Relaxed structures from a DFT study of one N atom on free-standing monolayer h-BN with a six-atom hole (one ring) whose 6 rim atoms each carry one H

They can include metastable forms, forms that only their symmetry keeps from distorting, and reference structures, such as a clean host or a free molecule. Many lattices were held, and may come from another functional. Learned potentials proposed many of the starting structures, and made any amorphous part.

A sheet (33 B, 6 H and 34 N atoms, net moment 1 μB), relaxed in r2SCAN+rVV10:
73
Lattice="14.9898 0 0 -7.4949 12.9816 0 0 0 14" pbc="T T F"
N 6.256 9.38 6.23
N 8.744 0.721 7.039
N 11.242 0.722 7.007
H 13.501 0.857 6.996
B 9.987 1.445 7.028
B 12.467 1.457 7.012
N 9.989 2.886 7.04
N 12.483 2.881 7.037
B 8.741 3.613 7.048
B 11.235 3.61 7.043
N 8.74 5.054 7.046
B 7.493 5.782 7.041
B 9.991 5.772 7.044
N 4.983 7.216 7.035
N 7.492 7.224 7.024
N 9.995 7.21 7.036
B -3.745 7.934 7.044
B 3.729 7.921 7.034
B 8.755 7.944 7.018
B 6.233 7.957 7.016
N -3.742 9.369 7.038
N 1.245 9.371 7.048
N 3.734 9.353 7.013
N 8.749 9.369 6.997
B -5.001 10.087 7.016
B 2.496 10.084 7.025
B 5.004 10.061 6.992
B 7.456 10.063 6.984
H 7.457 11.257 6.959
N -4.946 11.51 7.017
N 2.496 11.533 7.018
N 4.953 11.499 6.973
H -5.82 12.009 7.005
H 5.83 11.996 6.962
B -3.745 12.256 7.046
B 1.246 12.258 7.037
B 3.743 12.253 6.997
N 3.752 0.729 7.062
N 6.249 0.724 7.062
H 1.493 0.861 7.086
B 5.003 1.447 7.065
B 7.494 1.445 7.053
B 2.528 1.459 7.073
H 0 1.935 7.062
N -0.002 2.941 7.065
N 2.506 2.885 7.074
N 5 2.89 7.068
N 7.494 2.889 7.055
B -1.25 3.611 7.055
B 1.248 3.61 7.072
B 3.753 3.612 7.07
B 6.247 3.612 7.06
N 11.238 5.049 7.051
N -1.256 5.052 7.062
N 1.248 5.051 7.071
N 3.747 5.052 7.066
N 6.245 5.057 7.053
B -2.501 5.772 7.057
B -0.004 5.769 7.068
B 2.493 5.767 7.065
B 4.993 5.777 7.052
N -2.499 7.21 7.058
N -0.005 7.21 7.067
N 2.486 7.205 7.055
B -1.252 7.932 7.062
B 1.241 7.929 7.058
N -1.248 9.374 7.06
B -2.499 10.095 7.051
B -0.002 10.093 7.054
N -2.49 11.539 7.055
N 0.002 11.538 7.053
B -1.248 12.259 7.058
N 6.262 9.407 7.77

A sheet (33 B, 6 H and 34 N atoms, net moment 1 μB), relaxed in r2SCAN+rVV10:
73
Lattice="14.9898 0 0 -7.4949 12.9816 0 0 0 14" pbc="T T F"
H 0.009 1.952 5.849
H 1.492 0.867 5.936
N 0 2.957 5.883
B 2.526 1.467 5.99
N 2.506 2.894 5.975
N 12.484 2.886 6.016
B -1.248 3.622 5.96
B 1.252 3.626 5.95
B 3.753 3.622 6.049
B 11.234 3.618 6.041
N -1.253 5.063 6.003
N 1.254 5.066 6.018
N 11.24 5.055 6.041
B -2.499 5.78 6.045
B 0.001 5.782 6.036
N 3.747 0.734 6.07
N 6.246 0.73 6.127
B 4.999 1.453 6.086
B 7.489 1.452 6.133
B 12.464 1.471 6.144
N 4.998 2.894 6.073
N 7.493 2.893 6.098
N 9.988 2.893 6.077
B 6.245 3.617 6.102
B 8.738 3.617 6.087
N 3.749 5.059 6.108
N 6.245 5.055 6.149
N 8.742 5.055 6.099
B 2.5 5.784 6.105
B 9.991 5.777 6.093
N -2.498 7.219 6.094
N 0.001 7.222 6.105
N 9.993 7.215 6.149
B -3.747 7.937 6.145
B -1.248 7.941 6.119
N -2.493 11.546 6.146
B -3.746 12.263 6.14
N 8.74 0.729 6.192
N 11.235 0.739 6.245
H 13.5 0.867 6.167
B 9.975 1.46 6.161
B 4.996 5.78 6.198
B 7.493 5.776 6.166
N 2.497 7.22 6.199
B 1.25 7.941 6.191
N -3.744 9.375 6.184
N -1.247 9.383 6.158
B -2.498 10.102 6.162
B 0.001 10.102 6.214
N -4.949 11.514 6.218
N 0 11.547 6.218
H -5.821 12.015 6.249
B -1.25 12.267 6.158
N 4.995 7.211 6.343
N 7.497 7.211 6.263
B 8.745 7.931 6.256
N 1.249 9.384 6.268
B -4.994 10.095 6.259
B 1.239 12.269 6.28
B 3.741 7.938 6.36
B 6.249 7.925 6.407
N 8.744 9.371 6.36
B 2.5 10.086 6.432
N 2.489 11.552 6.442
N 3.725 9.359 6.536
B 3.692 12.307 6.486
N 6.268 9.346 6.623
B 7.501 10.044 6.6
H 5.802 12.14 6.711
H 7.511 11.232 6.784
N 4.949 11.596 6.802
B 4.986 10.025 6.936
N 4.959 10.928 8.151

A sheet (33 B, 6 H and 34 N atoms, net moment 3 μB), relaxed in r2SCAN+rVV10:
73
Lattice="14.9898 0 0 -7.4949 12.9816 0 0 0 14" pbc="T T F"
H 1.492 0.863 5.867
H 13.494 0.863 5.922
B 2.526 1.46 5.942
H 7.493 11.256 5.894
N 3.749 0.728 5.981
N 6.246 0.722 6.039
N 11.237 0.728 6.02
B 5.002 1.446 6.018
B 9.984 1.446 6.046
B 12.46 1.46 5.986
H -0.001 1.94 5.975
N -0.002 2.946 5.996
N 2.504 2.885 5.983
N 4.998 2.886 6.028
N 12.482 2.884 6.015
B -1.252 3.614 6.016
B 1.249 3.614 6
B 3.752 3.61 6.016
B 11.234 3.61 6.048
N 3.748 5.05 6.033
N -1.254 5.056 6.043
N 1.251 5.056 6.028
B -0.002 5.772 6.043
B 2.498 5.772 6.034
B 4.996 5.769 6.042
N 2.496 7.212 6.04
N 4.995 7.209 6.037
N 7.493 7.208 6.042
B 1.247 7.934 6.048
B 3.744 7.931 6.035
B 6.244 7.925 6.029
B 8.743 7.925 6.035
N -3.745 9.369 6.031
N 1.246 9.375 6.048
N 3.742 9.369 6.029
N 6.248 9.369 6.001
N 8.738 9.369 6
B -4.992 10.092 6.004
B -2.498 10.095 6.034
B -0.002 10.096 6.048
B 2.495 10.095 6.038
B 4.989 10.092 6.012
B 7.493 10.062 5.964
N -4.946 11.509 5.985
N -2.492 11.539 6.019
N -0.002 11.539 6.045
N 2.489 11.539 6.036
N 4.943 11.509 6.014
H -5.817 12.012 5.969
H 5.815 12.012 5.998
B -3.742 12.257 5.992
B -1.248 12.26 6.035
B 1.245 12.26 6.045
B 3.739 12.258 6.022
N 8.74 0.722 6.054
B 7.493 1.443 6.054
N 7.493 2.886 6.063
N 9.988 2.887 6.057
B 6.246 3.607 6.05
B 8.74 3.607 6.066
N 6.245 5.048 6.053
N 8.741 5.048 6.07
N 11.238 5.05 6.064
B -2.501 5.772 6.058
B 7.493 5.767 6.057
B 9.991 5.769 6.066
N -2.5 7.212 6.061
N -0.002 7.214 6.055
N 9.992 7.209 6.057
B -3.747 7.931 6.051
B -1.25 7.934 6.057
N -1.249 9.375 6.05
N -7.481 12.975 8.133

A sheet (33 B, 6 H and 34 N atoms, net moment 1 μB), relaxed in r2SCAN+rVV10:
73
Lattice="14.9898 0 0 -7.4949 12.9816 0 0 0 14" pbc="T T F"
N -0.036 7.215 5.419
B -1.287 7.938 5.441
N -1.28 9.382 5.42
N 1.208 9.381 5.437
B -0.037 10.107 5.42
N -0.038 2.945 5.544
N -1.293 5.056 5.506
N 1.217 5.056 5.514
B -0.038 5.772 5.471
N -2.537 7.216 5.525
B 1.211 7.937 5.462
N -0.035 11.552 5.462
B -1.281 12.273 5.547
N 6.214 0.736 5.625
N 8.703 0.736 5.632
H -0.04 1.939 5.581
N 2.47 2.885 5.631
N 12.444 2.887 5.647
B -1.29 3.614 5.563
B 1.213 3.612 5.559
N 11.197 5.062 5.644
B -2.539 5.776 5.552
B 2.462 5.773 5.583
N 2.461 7.214 5.57
B -2.518 10.103 5.566
B 2.441 10.104 5.595
N -2.522 11.548 5.608
N 2.452 11.548 5.628
B 1.209 12.274 5.556
H 1.463 0.848 5.717
B 2.492 1.458 5.707
B 4.97 1.456 5.69
B 7.458 1.46 5.656
B 9.946 1.458 5.704
N 4.966 2.901 5.71
N 7.457 2.904 5.743
N 9.948 2.902 5.708
B 3.717 3.617 5.673
B 11.197 3.621 5.666
N 3.715 5.059 5.678
B -3.775 7.934 5.699
N -3.743 9.37 5.73
N 3.72 0.732 5.753
N 11.196 0.733 5.793
H 13.452 0.85 5.803
B 12.424 1.461 5.756
B 6.213 3.627 5.775
B 8.701 3.63 5.765
B 4.957 5.779 5.828
B 9.953 5.788 5.777
N 9.956 7.226 5.85
B 3.693 7.929 5.765
N 3.666 9.366 5.781
B -3.759 12.26 5.833
N 6.212 5.071 5.887
N 8.701 5.074 5.861
N 4.95 7.219 5.94
B 3.685 12.264 5.877
B 7.458 5.8 5.999
B 8.749 7.946 6.228
B -4.921 10.07 6.156
B 4.82 10.083 6.214
N -4.914 11.495 6.157
N 4.832 11.495 6.23
N 7.458 7.242 6.258
B 6.17 7.907 6.302
H -5.769 11.979 6.385
N 8.911 9.331 6.588
H 5.675 11.939 6.561
N 5.979 9.316 6.683
N 6.748 10.006 7.521
B 8.13 9.928 7.655
H 8.654 10.475 8.581

A sheet (33 B, 6 H and 34 N atoms, net moment 1 μB), relaxed in r2SCAN+rVV10:
73
Lattice="14.9898 0 0 -7.4949 12.9816 0 0 0 14" pbc="T T F"
H 7.613 11.654 5.973
N 7.505 11.449 6.967
B 7.495 10.042 7.337
N 6.238 9.362 7.531
N 8.745 9.361 7.569
B 4.981 10.085 7.631
H 5.82 11.997 7.649
N 7.49 7.204 7.705
B 6.24 7.924 7.675
B 8.74 7.922 7.692
N 3.736 9.362 7.733
B -4.991 10.084 7.697
N 4.935 11.502 7.669
N 8.736 0.718 7.85
N 11.233 0.723 7.825
N 6.242 5.045 7.838
N 8.738 5.045 7.831
B 4.994 5.767 7.837
B 7.49 5.765 7.793
B 9.987 5.766 7.831
N 2.493 7.207 7.85
N 4.993 7.208 7.773
N 9.988 7.206 7.784
B -3.749 7.924 7.797
B 3.74 7.926 7.782
N -3.745 9.362 7.771
N 1.243 9.37 7.838
B -2.5 10.09 7.826
B -0.005 10.091 7.85
B 2.491 10.09 7.789
N -4.95 11.5 7.783
N -2.496 11.533 7.848
N 2.484 11.534 7.794
H -5.833 11.998 7.796
B 1.241 12.255 7.836
B 3.734 12.253 7.763
N 3.747 0.722 7.917
N 6.243 0.718 7.88
H 13.491 0.855 7.887
B 4.999 1.441 7.905
B 7.49 1.439 7.869
B 9.981 1.441 7.85
B 12.459 1.453 7.875
N 4.996 2.883 7.911
N 7.49 2.882 7.868
N 9.984 2.882 7.869
N 12.478 2.879 7.913
B -1.255 3.606 7.945
B 3.75 3.607 7.927
B 6.243 3.604 7.875
B 8.737 3.604 7.858
B 11.231 3.606 7.886
N -1.258 5.049 7.921
N 3.747 5.047 7.894
N 11.234 5.046 7.873
N 1.248 5.05 7.936
B -2.504 5.766 7.882
B -0.005 5.766 7.916
B 2.495 5.767 7.896
N -2.502 7.206 7.85
N -0.004 7.208 7.885
B -1.253 7.928 7.862
B 1.244 7.928 7.858
N -1.252 9.369 7.851
N -0.005 11.534 7.853
B -3.746 12.252 7.854
B -1.251 12.255 7.864
H 1.491 0.855 8.027
B 2.522 1.453 7.975
H -0.005 1.931 8.004
N -0.005 2.938 7.989
N 2.503 2.881 7.971
B 1.245 3.607 7.972

A sheet (33 B, 6 H and 34 N atoms, net moment 3 μB), relaxed in r2SCAN+rVV10:
73
Lattice="14.9898 0 0 -7.4949 12.9816 0 0 0 14" pbc="T T F"
H 1.475 0.863 5.542
N -4.958 11.51 5.503
H -5.829 12.013 5.491
B -3.755 12.26 5.531
N 3.736 0.73 5.551
N 6.233 0.725 5.598
B 4.988 1.448 5.586
B 7.48 1.446 5.632
B 2.511 1.461 5.567
N 2.49 2.886 5.611
N 4.984 2.889 5.612
N 7.48 2.888 5.64
B 1.235 3.616 5.642
B 3.739 3.612 5.621
B 6.233 3.609 5.632
N 1.238 5.058 5.65
N 3.735 5.052 5.642
N 6.231 5.05 5.642
N 8.728 5.05 5.648
B 2.484 5.774 5.649
B 4.982 5.771 5.647
B 7.48 5.769 5.643
B 9.977 5.771 5.644
N -2.513 7.214 5.633
N -0.015 7.216 5.649
N 7.48 7.211 5.636
N 9.978 7.212 5.623
B -3.761 7.933 5.613
B -1.264 7.936 5.632
B 6.23 7.928 5.647
B 8.73 7.928 5.616
N -3.758 9.371 5.581
N -1.263 9.377 5.612
N 6.235 9.372 5.647
N 8.725 9.372 5.587
B -5.005 10.094 5.555
B -2.511 10.097 5.579
B -0.015 10.098 5.629
B 7.48 10.067 5.609
H 7.479 11.263 5.593
N -2.505 11.541 5.552
N -0.015 11.541 5.624
B -1.261 12.262 5.59
N 8.726 0.725 5.656
N 11.224 0.73 5.7
H 13.484 0.863 5.736
B 9.971 1.448 5.676
B 12.448 1.461 5.71
H -0.015 1.942 5.664
N -0.015 2.948 5.665
N 9.975 2.889 5.671
N 12.469 2.886 5.689
B -1.265 3.616 5.675
B 8.727 3.61 5.654
B 11.221 3.612 5.673
N -1.268 5.058 5.664
N 11.225 5.052 5.658
B -2.515 5.774 5.653
B -0.015 5.774 5.655
N 2.483 7.214 5.658
N 4.981 7.211 5.656
B 1.233 7.936 5.654
B 3.731 7.933 5.661
N 1.233 9.377 5.653
N 3.728 9.371 5.67
B 2.481 10.098 5.668
B 4.975 10.094 5.673
N 2.475 11.541 5.676
N 4.929 11.511 5.699
H 5.799 12.014 5.706
B 1.231 12.262 5.653
B 3.725 12.259 5.695
N -3.486 11.648 8.509

A sheet (33 B, 6 H and 34 N atoms, net moment 3 μB), relaxed in r2SCAN+rVV10:
73
Lattice="14.9898 0 0 -7.4949 12.9816 0 0 0 14" pbc="T T F"
H 1.5 0.861 5.836
B 2.534 1.456 5.931
H 7.499 11.253 5.885
N -4.938 11.505 5.946
H -5.81 12.008 5.923
N 3.757 0.724 5.966
N 6.254 0.718 6.043
H 13.504 0.856 6.038
B 5.009 1.442 6.016
N 2.512 2.881 5.995
N 5.006 2.882 6.032
B 1.256 3.61 6.03
B 3.76 3.606 6.026
N 3.756 5.046 6.046
N 1.258 5.051 6.047
B 2.505 5.768 6.048
N 5.002 7.205 6.05
N 7.501 7.204 6.037
N 9.999 7.205 6.042
B -3.74 7.927 6.037
B 6.251 7.921 6.034
B 8.75 7.921 6.021
N -3.738 9.365 6.009
N -1.242 9.371 6.047
N 6.255 9.365 6.013
N 8.746 9.365 5.979
B -4.985 10.088 5.975
B -2.49 10.091 6.021
B 4.996 10.088 6.046
B 7.5 10.058 5.957
N -2.485 11.535 6.007
B -3.734 12.254 5.969
B -1.241 12.256 6.037
N 8.747 0.718 6.08
N 11.245 0.724 6.082
B 7.5 1.439 6.067
B 9.992 1.442 6.086
B 12.468 1.455 6.067
H 0.007 1.934 6.052
N 0.006 2.94 6.055
N 7.501 2.882 6.07
N 9.996 2.883 6.088
N 12.49 2.88 6.08
B -1.244 3.609 6.07
B 6.254 3.603 6.055
B 8.748 3.603 6.078
B 11.242 3.606 6.085
N 6.252 5.044 6.057
N 8.749 5.044 6.07
N 11.246 5.046 6.079
N -1.247 5.051 6.071
B -2.494 5.768 6.071
B 0.006 5.768 6.062
B 5.003 5.765 6.052
B 7.501 5.763 6.056
B 9.998 5.765 6.066
N -2.492 7.208 6.058
N 0.006 7.21 6.064
N 2.504 7.208 6.055
B -1.243 7.93 6.057
B 1.254 7.929 6.061
B 3.752 7.927 6.052
N 1.253 9.371 6.066
N 3.749 9.365 6.055
B 0.006 10.092 6.058
B 2.502 10.091 6.067
N 0.006 11.535 6.059
N 2.496 11.535 6.075
N 4.951 11.505 6.076
H 5.823 12.008 6.075
B 1.252 12.256 6.073
B 3.747 12.253 6.079
N -7.283 12.975 8.164

A sheet (33 B, 6 H and 34 N atoms, net moment 1 μB), relaxed in r2SCAN+rVV10:
73
Lattice="14.9898 0 0 -7.4949 12.9816 0 0 0 14" pbc="T T F"
H 1.485 0.862 5.921
N 3.742 0.729 6.03
B 2.518 1.458 5.998
N 6.238 0.724 6.111
B 4.993 1.446 6.084
H -0.01 1.934 6.12
N -0.012 2.94 6.118
N 2.496 2.885 6.051
N 4.99 2.889 6.126
B 1.238 3.61 6.086
B 3.743 3.609 6.113
N 1.242 5.053 6.11
B -0.013 5.768 6.125
N -2.508 7.208 6.15
N -0.011 7.21 6.114
B -1.262 7.931 6.11
N -3.748 9.365 6.139
N -1.258 9.372 6.081
B -2.508 10.093 6.082
B -0.016 10.096 6.114
N -4.953 11.507 6.14
N -2.5 11.538 6.053
N -0.011 11.539 6.121
B -3.754 12.255 6.062
B -1.26 12.26 6.086
N 8.728 0.723 6.241
B 7.481 1.445 6.188
N 7.483 2.888 6.226
B -1.262 3.607 6.187
B 6.237 3.609 6.211
N 3.739 5.049 6.17
N 11.228 5.049 6.238
N -1.264 5.05 6.16
B -2.511 5.77 6.185
B 2.487 5.769 6.153
N 2.487 7.211 6.194
B -3.757 7.931 6.192
B 1.234 7.932 6.152
N 1.233 9.374 6.163
B -4.998 10.086 6.228
H -5.826 12.006 6.182
B 1.229 12.262 6.22
B 9.97 1.447 6.312
N 9.977 2.887 6.285
N 12.473 2.878 6.277
B 8.729 3.611 6.273
B 11.225 3.61 6.269
N 6.236 5.051 6.293
N 8.73 5.052 6.314
B 4.984 5.761 6.272
B 9.981 5.775 6.283
N 9.981 7.213 6.287
B 3.725 7.925 6.318
B 2.467 10.097 6.285
N 2.472 11.539 6.32
N 11.221 0.727 6.421
B 12.45 1.456 6.39
B 7.485 5.771 6.372
N 4.98 7.205 6.373
B 8.745 7.952 6.425
N 3.712 9.365 6.383
N 8.76 9.377 6.428
H 7.459 11.295 6.447
H 13.482 0.854 6.451
N 7.482 7.214 6.506
B 3.707 12.261 6.497
B 6.225 7.883 6.562
B 4.91 10.097 6.638
N 4.889 11.499 6.739
N 6.182 9.349 6.792
B 7.564 10.155 6.813
H 5.761 11.982 6.891
N 6.874 9.768 8.079

A sheet (33 B, 6 H and 34 N atoms, net moment 1 μB), relaxed in r2SCAN+rVV10:
73
Lattice="14.9898 0 0 -7.4949 12.9816 0 0 0 14" pbc="T T F"
H 1.487 0.859 5.938
N 3.745 0.722 6.041
B 2.521 1.453 6.025
B -3.75 12.248 6.046
B 4.995 1.44 6.124
N 2.499 2.878 6.107
N -3.745 9.357 6.128
N -1.255 9.365 6.127
B -2.505 10.086 6.097
N -4.951 11.498 6.07
N -2.497 11.531 6.068
H -5.825 11.996 6.088
B -1.257 12.253 6.132
N 6.24 0.717 6.162
H -0.007 1.926 6.208
N -0.009 2.933 6.205
N 4.993 2.882 6.183
B 1.241 3.603 6.16
B 3.745 3.602 6.174
N -1.262 5.043 6.238
N 1.245 5.046 6.187
N 3.742 5.043 6.241
B -2.508 5.763 6.248
B -0.01 5.761 6.201
B 2.49 5.762 6.229
N -2.506 7.201 6.195
N -0.008 7.204 6.186
B -3.755 7.923 6.208
B -1.259 7.924 6.165
B 1.236 7.925 6.228
N 1.235 9.367 6.242
B -4.998 10.078 6.177
B -0.013 10.089 6.18
N -0.009 11.533 6.189
N 8.729 0.717 6.326
B 7.483 1.439 6.258
N 7.485 2.881 6.297
B -1.259 3.6 6.275
B 6.239 3.602 6.276
B 8.731 3.604 6.345
N 11.23 5.043 6.303
B 4.987 5.756 6.341
B 9.983 5.769 6.332
N 2.489 7.204 6.273
N 9.983 7.207 6.306
H 7.436 11.281 6.329
B 1.23 12.255 6.303
B 9.972 1.441 6.405
N 9.979 2.881 6.369
N 12.475 2.872 6.371
B 11.227 3.603 6.351
N 6.238 5.045 6.359
N 8.733 5.046 6.372
B 7.488 5.766 6.427
N 4.984 7.2 6.443
B 3.728 7.919 6.394
B 8.746 7.947 6.424
N 8.757 9.372 6.372
B 2.469 10.091 6.369
N 2.473 11.533 6.413
N 11.222 0.721 6.525
B 12.451 1.45 6.496
N 7.486 7.21 6.543
N 3.715 9.359 6.462
H 13.483 0.849 6.569
B 6.23 7.879 6.615
B 3.708 12.255 6.594
B 4.914 10.091 6.708
N 6.189 9.346 6.835
B 7.568 10.164 6.754
N 4.891 11.492 6.826
H 5.763 11.976 6.973
N 6.94 9.823 8.062
